Formula  Case  Theory  Remark  Result
aqueous cleavage of the Si-O bond of Si(OH)3-OB(OH)3⁻ (a cluster model of borosilicate glass) by OH⁻ with N(CH3)4⁺  reactants plus 3 explicit H2O, preformed etchant complex conc. 1 M, associative mechanism  ωB97M-V/SMD//B3LYP-D4  this method missed its lab check  effective activation Gibbs energy at 25 °C (maximum rise above the lowest preceding minimum, reactants included) 64.0 kJ/mol; log10 k (Eyring, per bond, k in s⁻¹, 25 °C, 1 M preassociated etchant) 1.6
aqueous-phase scission of the aluminum–nitrogen bond in Al(OH)$_2$(H$_2$O)-NHAl(OH)$_2$(H$_2$O) (a molecular model for AlN) by HCl  +3 explicit H2O, 1 M etchant in already associated form, alternative to the lowest route found, entering ligand binds the metal first  PBE0-D3(BJ)/SMD//B3LYP-D4  this method missed its lab check; the metal has fewer neighbors than in many solids, so may react far more easily than its film; the metal may hold too few waters; ωB97M-V's barriers on metals are below measured ones; forms with a further bridge, which can be much lower, were left out  effective activation Gibbs energy at 25 °C (maximum rise above the lowest preceding minimum, reactants included) 54.6 kJ/mol
aqueous-phase Ge–Ge cleavage reaction of Ge(GeH$_3$)(OH)F-GeH$_3$ (a cluster model for Ge) with HF  associative pathway, 3 additional explicit waters, etchant concentration 1 mol/L  ωB97M-V/C-PCM//B3LYP-D4  this method missed its lab check; ωB97M-V's barriers for Ge and SiGe are far above those from measured etch rates  effective activation Gibbs energy at 25 °C (maximum rise above the lowest preceding minimum, reactants included) 150.1 kJ/mol; log₁₀(k$_{TST}$/s⁻¹) per bond (25 °C, [etchant] = 1 M) -13.5
the aqueous oxidation of the Si-Si bond of SiH(SiH3)2-SiH3 (a cluster model of silicon) by HO2⁻  no further explicit waters, etchant at 1 mol/L, multistep oxidation  ωB97M-V/C-PCM//B3LYP-D4  this method missed its lab check; with so few waters the barrier may be far off  effective activation Gibbs energy at 25 °C (maximum rise above the lowest preceding minimum, reactants included) 28.8 kJ/mol; log₁₀(k$_{TST}$/s⁻¹) per bond (25 °C, [etchant] = 1 M) 7.7
the aqueous cleavage of the Si-Si bond of Si(OH)3-SiH2SiH3 (a cluster model of silicon) by HF2⁻  3 further explicit waters, etchant at 1 mol/L, associative path  r²SCAN-D4/SMD//B3LYP-D4  this method missed its lab check  effective activation Gibbs energy at 25 °C (maximum rise above the lowest preceding minimum, reactants included) 47.7 kJ/mol; log₁₀(k$_{TST}$/s⁻¹) per bond (25 °C, [etchant] = 1 M) 4.4
Si–N bond cleavage by H$_3$PO$_4$ at SiF$_2$-NH in the SiF$_2$NH(SiH$_2$NH)$_3$ ring (silicon nitride cluster model) in aqueous solution  microsolvated by 3 extra waters, 1 mol/L etchant, associative route, not the most favorable path found  LC-ωPBE-D3(BJ)/SMD//B3LYP-D4  this method missed its lab check; ωB97M-V's Si-N barriers are far below those from measured etch rates  effective activation Gibbs energy at 25 °C (maximum rise above the lowest preceding minimum, reactants included) 43.0 kJ/mol
the aqueous cleavage of the Si-O bond of Si(OH)2F-OSi(OH)3 (a cluster model of SiO2) by H3PO4  4 further explicit waters, etchant at 1 mol/L, an alternative to the lowest path found, associative path  ωB97M-V/C-PCM//B3LYP-D4  this method missed its lab check  effective activation Gibbs energy at 25 °C (maximum rise above the lowest preceding minimum, reactants included) 81.3 kJ/mol
combined attack of H$_3$PO$_4$(aq) and H$_3$O⁺(aq) that cleaves the Si–N bond in silicon nitride modeled as the cluster Si(NHSiH$_3$)$_2$(NH$_2$)-NHSiH$_3$  1 M pre-complexed etchant, +3 explicit H2O, associative route, alternative to the lowest route found  ωB97M-V/SMD//B3LYP-D4  this method missed its lab check; rough, as a constrained structure stands in for a saddle; ωB97M-V's Si-N barriers are far below those from measured etch rates  effective activation Gibbs energy at 25 °C (maximum rise above the lowest preceding minimum, reactants included) 50.0 kJ/mol